Calculated properties

At the r2SCAN meta-GGA level, Y2Fe3RuAs2P2 (C2) shows a formation enthalpy of -0.75 eV/atom.
At the r2SCAN meta-GGA level, cesium tetrafluoroarsenite (CsAsF4) (C2) (remark: doubtful) shows a hole effective mass mh* harmonically averaged over directions of 5.824 m_0.
According to DFT (PBEsol), K2CdCl4 (C2/m) has a volume of 26.8 Å³ per atom.
At the AM05 level, a Bi atom occupying a Pb lattice site (site 3 of 4) in Pb4SnSe2Te3 (Fmm2) (1 in 12) (remark: doubtful: it includes the strain energy of another functional's geometry) shows a substitution energy E_sub of 0.98 eV.
According to DFT (PBEsol), Ti3Fe4Ga (P4/mmm) has a formation enthalpy of -0.43 eV/atom.
At the Stillinger-Weber (force field) level, ordered Zn0.6Hg0.4Se0.4Te0.6 (Imm2) shows a bulk modulus B of 58 GPa.
At the r2SCAN meta-GGA level, Ta4SiSe8 (F-43m) shows a unit-cell parameter a of 10.40 Å, a density of 8.169 g/cm³, a mean NN distance of 2.471 Å and a minimum nearest-neighbour distance of 2.390 Å.
According to HSE06 hybrid DFT, Ta2NbWC3 (R3m) has a density of states N(E) averaged over approximately EF ± 0.4 eV of 0.295 states/eV per atom.
At the DFT (PBEsol) level, LaCe5CoSn2 (Amm2) shows a net spin moment of 0.08 μ_B/atom.
According to MACE-MPA-0 (machine-learned potential), ordered Sr0.25Ca0.75PdP (Pmm2) has a bulk modulus B of 75 GPa.
According to r2SCAN meta-GGA, Sc5Sb4Te (I4/m) has a formation enthalpy of -1.19 eV/atom.
According to rSCAN, a two-dimensional crystal of Ge2Bi2Se5 (P-3m1) (1 layer) has an ionisation energy of 5.66 eV.